DFT results

Calculations on Al(N(CH3)2)Cl2 adsorbed on Al/Ni-terminated NiAl(110) with rev-vdW-DF2 (remark: this method missed its lab check on binding energies) yield a harmonic Gibbs free energy of adsorption at 10 Pa and 200 °C of -0.76 eV, a harmonic Gibbs free energy of adsorption at 10 Pa and 300 °C of -0.48 eV and a harmonic Gibbs free energy of adsorption at 10 Pa and 400 °C of -0.20 eV.
Calculations on CH2CCH2* on Ir(211) with optB88-vdW//rev-vdW-DF2 (remark: the same calculation in rev-vdW-DF2 missed its lab check on binding energies) yield a harmonic Gibbs free energy of adsorption at 10 Pa and 200 °C of -1.51 eV, a harmonic Gibbs free energy of adsorption at 10 Pa and 300 °C of -1.23 eV and a harmonic Gibbs free energy of adsorption at 10 Pa and 400 °C of -0.96 eV.
With RPBE//rev-vdW-DF2, we obtain for Al(CH3CH(CH2)CH3)2(CH2CHCH2) adsorbed on Al/Co-terminated CoAl(110) (remark: the same calculation in rev-vdW-DF2 missed its lab check on binding energies; a bond is so stretched that an adsorbate may be little more than its pieces; the program warned about an electronic state; some starts fell apart, so it may be short-lived) a harmonic Gibbs free energy of adsorption at 10 Pa and 200 °C of 0.52 eV, a harmonic Gibbs free energy of adsorption at 10 Pa and 300 °C of 0.84 eV and a harmonic Gibbs free energy of adsorption at 10 Pa and 400 °C of 1.15 eV.
With RPBE//rev-vdW-DF2, we obtain for AlCpI2 adsorbed on Al/Sc-terminated Al3Sc(111) (remark: the same calculation in rev-vdW-DF2 missed its lab check on binding energies) a harmonic Gibbs free energy of adsorption at 10 Pa and 200 °C of 0.45 eV, a harmonic Gibbs free energy of adsorption at 10 Pa and 300 °C of 0.73 eV and a harmonic Gibbs free energy of adsorption at 10 Pa and 400 °C of 1.00 eV.
Calculations on HMe-amd adsorbed on Rh(111) (HMe-amd: N,N'-dimethylacetamidine) with r2SCAN+rVV10//rev-vdW-DF2 (remark: the same calculation in rev-vdW-DF2 missed its lab check on binding energies; the slab's lower magnetic state isn't used) yield a harmonic Gibbs free energy of adsorption at 10 Pa and 200 °C of -0.83 eV, a harmonic Gibbs free energy of adsorption at 10 Pa and 300 °C of -0.51 eV and a harmonic Gibbs free energy of adsorption at 10 Pa and 400 °C of -0.19 eV.
Calculations on Cu(iPr-amd) adsorbed on Al-terminated θ-CuAl2(001) (iPr-amd: N,N'-diisopropylacetamidinate) with RPBE//rev-vdW-DF2 (remark: the same calculation in rev-vdW-DF2 missed its lab check on binding energies) yield a harmonic Gibbs free energy of adsorption at 10 Pa and 200 °C of -1.25 eV, a harmonic Gibbs free energy of adsorption at 10 Pa and 300 °C of -0.93 eV and a harmonic Gibbs free energy of adsorption at 10 Pa and 400 °C of -0.62 eV.
With RPBE//rev-vdW-DF2, we obtain for CH2NH* on Mo(321) (remark: the same calculation in rev-vdW-DF2 missed its lab check on binding energies) a harmonic Gibbs free energy of adsorption at 10 Pa and 200 °C of -0.57 eV, a harmonic Gibbs free energy of adsorption at 10 Pa and 300 °C of -0.30 eV and a harmonic Gibbs free energy of adsorption at 10 Pa and 400 °C of -0.03 eV.
With rev-vdW-DF2, we obtain for SiBr2Cl2 adspecies on the Si termination of TaSi2(10-12) (remark: this method missed its lab check on binding energies) a harmonic Gibbs free energy of adsorption at 10 Pa and 200 °C of 0.83 eV, a harmonic Gibbs free energy of adsorption at 10 Pa and 300 °C of 1.09 eV and a harmonic Gibbs free energy of adsorption at 10 Pa and 400 °C of 1.34 eV.
With r2SCAN+rVV10//rev-vdW-DF2, we obtain for C2H4(ads) on PtSi(011) (b < a < c setting) with outermost Si layer (remark: the same calculation in rev-vdW-DF2 missed its lab check on binding energies) a harmonic Gibbs free energy of adsorption at 10 Pa and 200 °C of -0.85 eV, a harmonic Gibbs free energy of adsorption at 10 Pa and 300 °C of -0.59 eV and a harmonic Gibbs free energy of adsorption at 10 Pa and 400 °C of -0.34 eV.
Calculations on AlBrI2 adspecies on the Al termination of Al3Ti(110) with optB88-vdW//rev-vdW-DF2 (remark: the same calculation in rev-vdW-DF2 missed its lab check on binding energies) yield a harmonic Gibbs free energy of adsorption at 10 Pa and 200 °C of -0.95 eV, a harmonic Gibbs free energy of adsorption at 10 Pa and 300 °C of -0.67 eV and a harmonic Gibbs free energy of adsorption at 10 Pa and 400 °C of -0.41 eV.
With rev-vdW-DF2, we obtain for HCHO* on Ru(10-15) (remark: this method missed its lab check on binding energies) a harmonic Gibbs free energy of adsorption at 10 Pa and 200 °C of -0.58 eV, a harmonic Gibbs free energy of adsorption at 10 Pa and 300 °C of -0.34 eV and a harmonic Gibbs free energy of adsorption at 10 Pa and 400 °C of -0.09 eV.
With r2SCAN+rVV10//rev-vdW-DF2, we obtain for adsorbed SiCl3F on Co/Si-terminated CoSi(100) (remark: the same calculation in rev-vdW-DF2 missed its lab check on binding energies; the slab's lower magnetic state isn't used) a harmonic Gibbs free energy of adsorption at 10 Pa and 200 °C of 0.54 eV, a harmonic Gibbs free energy of adsorption at 10 Pa and 300 °C of 0.79 eV and a harmonic Gibbs free energy of adsorption at 10 Pa and 400 °C of 1.03 eV.
Calculations on SiH2Cl2 adsorbed on Si-terminated ZrSi2(021) (axes c < a < b) with optB88-vdW//rev-vdW-DF2 (remark: the same calculation in rev-vdW-DF2 missed its lab check on binding energies) yield a harmonic Gibbs free energy of adsorption at 10 Pa and 200 °C of 0.70 eV, a harmonic Gibbs free energy of adsorption at 10 Pa and 300 °C of 0.94 eV and a harmonic Gibbs free energy of adsorption at 10 Pa and 400 °C of 1.18 eV.
With optB88-vdW//rev-vdW-DF2, we obtain for cyclo[CH(SiI3)CHCHCHCH](ads) on Si-terminated MoSi2(10-11) (hexagonal phase) (remark: the same calculation in rev-vdW-DF2 missed its lab check on binding energies) a harmonic Gibbs free energy of adsorption at 10 Pa and 200 °C of -0.12 eV, a harmonic Gibbs free energy of adsorption at 10 Pa and 300 °C of 0.20 eV and a harmonic Gibbs free energy of adsorption at 10 Pa and 400 °C of 0.52 eV.
With r2SCAN+rVV10//rev-vdW-DF2, we obtain for adsorbed SiH3CH2CHCH2 on Ni/Si-terminated NiSi(111) (remark: the same calculation in rev-vdW-DF2 missed its lab check on binding energies; some starts fell apart, so it may be short-lived) a harmonic Gibbs free energy of adsorption at 10 Pa and 200 °C of -0.54 eV, a harmonic Gibbs free energy of adsorption at 10 Pa and 300 °C of -0.25 eV and a harmonic Gibbs free energy of adsorption at 10 Pa and 400 °C of 0.04 eV.
Calculations on Rh(CH2CHCH2)(CO)2 adsorbed on RhSi(011) (MnP type, b < a < c setting) with Si termination with optB88-vdW//rev-vdW-DF2 (remark: the same calculation in rev-vdW-DF2 missed its lab check on binding energies) yield a harmonic Gibbs free energy of adsorption at 10 Pa and 200 °C of -1.19 eV, a harmonic Gibbs free energy of adsorption at 10 Pa and 300 °C of -0.88 eV and a harmonic Gibbs free energy of adsorption at 10 Pa and 400 °C of -0.56 eV.
Calculations on CH2CHCCH(ads) on IrSi(011) (b < a < c setting) with outermost Si layer with RPBE//rev-vdW-DF2 (remark: the same calculation in rev-vdW-DF2 missed its lab check on binding energies) yield a harmonic Gibbs free energy of adsorption at 10 Pa and 200 °C of -0.14 eV, a harmonic Gibbs free energy of adsorption at 10 Pa and 300 °C of 0.17 eV and a harmonic Gibbs free energy of adsorption at 10 Pa and 400 °C of 0.48 eV.
With RPBE//rev-vdW-DF2, we obtain for Al(N(CH3)2)2(acac) adsorbed on Al-terminated RuAl(100) (acac: acetylacetonate) (remark: the same calculation in rev-vdW-DF2 missed its lab check on binding energies) a harmonic Gibbs free energy of adsorption at 10 Pa and 200 °C of 0.60 eV, a harmonic Gibbs free energy of adsorption at 10 Pa and 300 °C of 0.96 eV and a harmonic Gibbs free energy of adsorption at 10 Pa and 400 °C of 1.32 eV.
With r2SCAN+rVV10//rev-vdW-DF2, we obtain for Al(CH3)3* on Cu(111) (remark: the same calculation in rev-vdW-DF2 missed its lab check on binding energies) a harmonic Gibbs free energy of adsorption at 10 Pa and 200 °C of 0.11 eV, a harmonic Gibbs free energy of adsorption at 10 Pa and 300 °C of 0.36 eV and a harmonic Gibbs free energy of adsorption at 10 Pa and 400 °C of 0.60 eV.
Calculations on TiCl3(ads) on TiSi(210) (Si-term., b < c < a) with RPBE//rev-vdW-DF2 (remark: the same calculation in rev-vdW-DF2 missed its lab check on binding energies) yield a harmonic Gibbs free energy of adsorption at 10 Pa and 200 °C of -0.35 eV, a harmonic Gibbs free energy of adsorption at 10 Pa and 300 °C of -0.07 eV and a harmonic Gibbs free energy of adsorption at 10 Pa and 400 °C of 0.21 eV.
With RPBE//rev-vdW-DF2, we obtain for adsorbed CH3CHCH2 on Co/Si-terminated CoSi2(110) (remark: the same calculation in rev-vdW-DF2 missed its lab check on binding energies) a harmonic Gibbs free energy of adsorption at 10 Pa and 200 °C of 0.75 eV, a harmonic Gibbs free energy of adsorption at 10 Pa and 300 °C of 1.02 eV and a harmonic Gibbs free energy of adsorption at 10 Pa and 400 °C of 1.30 eV.
With rev-vdW-DF2, we obtain for AlCpI2 adsorbed on Al/Ir-terminated IrAl(110) (remark: this method missed its lab check on binding energies; some starts fell apart, so it may be short-lived) a harmonic Gibbs free energy of adsorption at 10 Pa and 200 °C of -2.09 eV, a harmonic Gibbs free energy of adsorption at 10 Pa and 300 °C of -1.77 eV and a harmonic Gibbs free energy of adsorption at 10 Pa and 400 °C of -1.45 eV.
With RPBE//rev-vdW-DF2, we obtain for Al(CH3CH(CH3)O)I2 adsorbed on the aluminum-terminated (110) surface of γ-phase TiAl (remark: the same calculation in rev-vdW-DF2 missed its lab check on binding energies; some starts fell apart, so it may be short-lived) a harmonic Gibbs free energy of adsorption at 10 Pa and 200 °C of -0.01 eV, a harmonic Gibbs free energy of adsorption at 10 Pa and 300 °C of 0.29 eV and a harmonic Gibbs free energy of adsorption at 10 Pa and 400 °C of 0.59 eV.
Calculations on N/Ti-terminated TiN(100) with adsorbed cyclo-CH2CH2CH2CH2CH2CH2 with optB88-vdW//rev-vdW-DF2 (remark: the same calculation in rev-vdW-DF2 missed its lab check on binding energies) yield a harmonic Gibbs free energy of adsorption at 10 Pa and 200 °C of 0.49 eV, a harmonic Gibbs free energy of adsorption at 10 Pa and 300 °C of 0.70 eV and a harmonic Gibbs free energy of adsorption at 10 Pa and 400 °C of 0.92 eV.